Task: estimate the ωB97M-V/SMD//B3LYP-D4 result for the second transition state in the aqueous cleavage of the Si-C bond of Si(OSiH3)(OH)2-CH3 (a cluster model of a low-k organosilicate) by water (helped by ethylenediamine) (3 further explicit waters, etchant at 1 mol/L, associative path; at this point: Si-C breaks and H transfer).
Answer: Wiberg bond index (WBI) for the Si-C bond to the departing group 0.23, charge of the central Si in Knizia's intrinsic atomic orbital scheme 1.86 e and IAO partial charge of the leaving carbon atom -1.01 e

Q: What does ωB97M-V/SMD//B3LYP-D4 give for the first transition state in the aqueous cleavage of the Si-C bond of Si(OH)3-CH3 (a cluster model of a low-k organosilicate) by acid hydrolysis with H3O⁺ (6 further explicit waters, etchant at 1 mol/L, dissociative path; at this point: Si-C breaks and H transfer)?
A: The Wiberg bond index (WBI) for the Si-C bond to the departing group is 0.43, the charge of the central Si in Knizia's intrinsic atomic orbital scheme is 1.93 e and the IAO partial charge of the leaving carbon atom is -0.92 e.

Task: estimate the ωB97M-V/SMD//B3LYP-D4 result for the first transition state in the aqueous cleavage of the Si-C bond of Si(OH)3-CH2F (a cluster model of a low-k film, as made or after a plasma) by HF2⁻ (3 further explicit waters, etchant at 1 mol/L, associative path; at this point: Si-F forms and H transfer).
Answer: Wiberg bond index (WBI) for the Si-C bond to the departing group 0.73, charge of the central Si in Knizia's intrinsic atomic orbital scheme 1.81 e, IAO partial charge of the leaving carbon atom -0.38 e and Wiberg bond index (WBI) for the incipient Si–F bond 0.20

Q: What does ωB97M-V/SMD//B3LYP-D4 give for the first transition state in the aqueous oxidation of the Si-C bond of Si(OH)F2-CH3 (a cluster model of a low-k organosilicate) by H2O2 with F⁻ (3 further explicit waters, etchant at 1 mol/L, its parts already together, multistep oxidation; at this point: Si-O forms and H transfer)?
A: The Wiberg bond index (WBI) for the Si-C bond to the departing group is 0.79, the charge of the central Si in Knizia's intrinsic atomic orbital scheme is 1.88 e, the IAO partial charge of the leaving carbon atom is -0.94 e and the Wiberg bond index (WBI) for the incipient Si–O bond is 0.30.

Q: What does ωB97M-V/SMD//B3LYP-D4 give for the second intermediate in the aqueous cleavage of the Si-C bond of SiF3-CH=CH2 (a cluster model of a low-k film, as made or after a plasma) by HF2⁻ (3 further explicit waters, etchant at 1 mol/L, associative path; at this point: adduct)?
A: The Wiberg bond index (WBI) for the Si-C bond to the departing group is 0.68, the charge of the central Si in Knizia's intrinsic atomic orbital scheme is 1.89 e and the IAO partial charge of the leaving carbon atom is -0.57 e.

Task: estimate the ωB97M-V/SMD//B3LYP-D4 result for the first transition state in the aqueous cleavage of the Si-C bond of SiF3-C2H5 (a cluster model of a low-k film, as made or after a plasma) by OH⁻ (3 further explicit waters, etchant at 1 mol/L, associative path; at this point: Si-O forms and H transfer).
Answer: Wiberg bond index (WBI) for the Si-C bond to the departing group 0.82, charge of the central Si in Knizia's intrinsic atomic orbital scheme 2.00 e, IAO partial charge of the leaving carbon atom -0.76 e and Wiberg bond index (WBI) for the incipient Si–O bond 0.06

Task: estimate the ωB97M-V/SMD//B3LYP-D4 result for the first transition state in the aqueous cleavage of the Si-C bond of Si(OH)3-CH2Si(OH)3 (a cluster model of SiC or SiCO) by HF (3 further explicit waters, etchant at 1 mol/L, associative path; at this point: Si-F forms and H transfer).
Answer: Wiberg bond index (WBI) for the Si-C bond to the departing group 0.75, charge of the central Si in Knizia's intrinsic atomic orbital scheme 1.82 e, IAO partial charge of the leaving carbon atom -1.19 e and Wiberg bond index (WBI) for the incipient Si–F bond 0.24

Task: estimate the ωB97M-V/SMD//B3LYP-D4 result for the first transition state in the aqueous cleavage of the Si-C bond of SiF3-CH2SiH3 (a cluster model of SiC or SiCO) by water (helped by NH3) (3 further explicit waters, etchant at 1 mol/L, associative path; at this point: Si-O forms and H transfer).
Answer: Wiberg bond index (WBI) for the Si-C bond to the departing group 0.83, charge of the central Si in Knizia's intrinsic atomic orbital scheme 2.02 e and IAO partial charge of the leaving carbon atom -1.16 e

Q: What does ωB97M-V/SMD//B3LYP-D4 give for the intermediate in the aqueous cleavage of the Si-C bond of Si(OH)2-CH2 in the ring Si(OH)2CH2(SiH2CH2) (a cluster model of SiC or SiCO) by HF (3 further explicit waters, etchant at 1 mol/L, associative path; at this point: adduct)?
A: The Wiberg bond index (WBI) for the Si-C bond to the departing group is 0.65, the charge of the central Si in Knizia's intrinsic atomic orbital scheme is 1.71 e, the IAO partial charge of the leaving carbon atom is -1.13 e and the Wiberg bond index of the newly formed Si–F bond is 0.42.

Q: What does ωB97M-V/SMD//B3LYP-D4 give for the second transition state in the aqueous cleavage of the Si-C bond of Si(OH)F2-CH2SiH3 (a cluster model of SiC or SiCO) by water (helped by ethylenediamine) (3 further explicit waters, etchant at 1 mol/L, associative path; at this point: Si-C breaks and 2 H transfers)?
A: The Wiberg bond index (WBI) for the Si-C bond to the departing group is 0.19, the charge of the central Si in Knizia's intrinsic atomic orbital scheme is 1.92 e and the IAO partial charge of the leaving carbon atom is -1.21 e.